[PBEsol] one adsorbed S atom on an Pt(111) substrate (remark: not checked against measurements): adatom binding energy relative to the free atom (negative = bound) = -5.635 eV
[HSE06 on r2SCAN geometries] amorphous In-Ga-Zn-O (In:Ga:Zn = 1:3:2), Zn atom (neighbours O at 1.91, 1.94, 1.96 and 2.32 Å; nearest metal Ga at 2.82 Å; 2.35 Å from the defect) at interstitial H (charge +1; as a hydroxyl; nearest metals Zn at 2.4 Å, Zn at 2.5 Å, Ga at 2.6 Å, Zn at 2.7 Å and In at 2.7 Å) (remark: such values missed their lab check; a learned potential made the glass): zinc-67 quadrupolar coupling C_Q = 31.9 MHz, quadrupole asymmetry parameter η = 0.45
[r2SCAN+rVV10] hydroxylated α-cristobalite SiO₂(101) (single silanols, 4.9 OH/nm²), band of the bend of OH bonded to Hf and Si (one mode per cell) at the reacting site before the step O-HfCl3* + NH3 → O-HfCl2(NH2)* + HCl (earlier: HfCl4 binds at O-H and loses Cl as HCl), supercell cross-section 1.6 nm² (remark: not checked against measurements): IR intensity per cell from the dynamic dipole normal to the surface = 110 km/mol
[r2SCAN] Cl_i in a-In-Zn-O (In:Zn = 1:2), charge -1, as a chloride ion, with Cl bonded to Zn at 2.26 Å, Zn at 2.58 Å (remark: a learned potential made the glass): highest harmonic LVM wavenumber of the defect in a rigid host = 291 1/cm, Bader charge on that Cl atom = -0.69 e
[HISS] amorphous indium gallium zinc oxide (In:Ga:Zn = 1:3:6 in atomic ratio) with interstitial hydrogen, number of atoms: 154, sample index: 1, Fermi level: CBM, reference: ½H₂ (remark: a learned potential made the glass; not checked against measurements): lowest defect formation energy over all sites, charge state +1 = -0.61 eV, ΔEf(q = -1) at the lowest-energy site, with q = -1 limited to the hydride = -0.56 eV, most-stable-site formation energy (charge -1, OH plus two adjacent trapped electrons) = -0.65 eV
[PBEsol] polar orthorhombic (Pca21) HfO2, (001) film at 0% biaxial strain, single domain, axis 1 the long one and 3 along the polarization as counted from fluorite (remark: not checked against measurements): piezoelectric coefficient e33 = -1.34 C/m2, piezoelectric coefficient e31 = -1.53 C/m2, piezoelectric coefficient e32 = -1.40 C/m2, piezoelectric coefficient e15 = -0.23 C/m2, piezoelectric coefficient e24 = 0.68 C/m2
[transition-state theory on optB88-vdW//r2SCAN+rVV10] OH-terminated amorphous InGaZnO₄ (6.9 OH nm⁻²), reaction O-H* + Hf(NMe2)4 → O-Hf(NMe2)3* + HNMe2 (Hf(NMe2)4 = tetrakis(dimethylamido)hafnium) at a full inhibitor layer of (dimethylamino)trimethylsilane (bound by SiMe3(NMe2) + H* → SiC3H9* + C2H7N; 3.4 per nm²), less one molecule per cell,, surface cell area 1.16 nm², p = 10 Pa (remark: not checked against measurements; one patch of a glass that a learned potential made; the slab has a lower form; with estimated vibrations): log₁₀ of the net reaction rate per surface site (s⁻¹) at 150 °C, side reactions ignored = -8.6, log₁₀ of the net reaction rate per surface site (s⁻¹) at 250 °C, side reactions ignored = -8.3, log₁₀ of the net reaction rate per surface site (s⁻¹) at 350 °C, side reactions ignored = -8.0
[r2SCAN ΔSCF on r2SCAN+rVV10 geometries] clean (110) surface of tungsten, C atom (in C2H4O; bonded to O and C, and to 3 W of the surface) of reacted acetic acid (split into C2H4O (on W) and O (on W)), adsorbed at a surface density of 0.88 × 10¹⁴ per cm² (remark: not checked against measurements; other products may be lower): C 1s core-electron binding energy shift (ΔCEBE) from C attached to 2 O and another C in an isolated AcOH molecule, with the adsorbate-free slab's work function added = -5.59 eV, initial-state term of ΔEB(C 1s) relative to C bonded to 2 O and C in gaseous AcOH (adsorbate-free work function φ added to the surface EB) = -0.88 eV, final-state term of the C 1s CLS (ref. C bound to 2 O and C in AcOH gas, adsorbate-free surface WF added) = -4.71 eV